DFT results

[DFT (PBEsol)] trigonal Au2In6Sn(10-10) (P-3m1, no. 164), film thickness 12.1 Å: surface energy σ = 0.66 J/m2
[DFT-LDA] monoclinic SrVO3(010) (P21/m, no. 11), film thickness 4.0 Å (remark: doubtful: it includes the strain energy of another functional's geometry): surface energy σ = 0.80 J/m2
[DFT-LDA] InAl2 (P-3m1), (11-20) surface, 7.5 Å film: surface energy σ = 0.62 J/m2
[r2SCAN meta-GGA] triclinic Ni2Cu13(100) (P-1, no. 2), film thickness 8.1 Å: surface energy σ = 1.97 J/m2
[DFT (PBEsol)] monoclinic CdHgZnSe3(010) (Cm, no. 8), film thickness 10.5 Å: surface energy σ = 0.30 J/m2
[r2SCAN meta-GGA] Hf2Ge (I4/mcm), (101) surface, 6.1 Å film: surface energy σ = 2.16 J/m2
[HSE06 hybrid DFT] orthorhombic copper indium telluride (CuInTe2) (Pmn21, no. 31), (100) face, film thickness 6.6 Å (remark: doubtful: it includes the strain energy of another functional's geometry): surface energy σ = 0.27 J/m2
[N12] tetragonal SnMoO4(110) (I41md, no. 109), film thickness 4.7 Å (remark: not the ground state; doubtful: it includes the strain energy of another functional's geometry): surface energy σ = 0.07 J/m2